clean anatase TiO<sub>2</sub>(101), surface Ti atom (bonded to 5 O, and to F of the adsorbate; 0.8 Å below the adsorbate-free surface's top heavy atom) beside intact adsorbed CHF3, adsorption density 0.86 nm⁻² by r²SCAN on r²SCAN+rVV10 geometries -> ground-state QTAIM charge of Ti 2.29 e, atoms-in-molecules (AIM) charge on Ti with the core vacancy present and its charge counted 2.09 e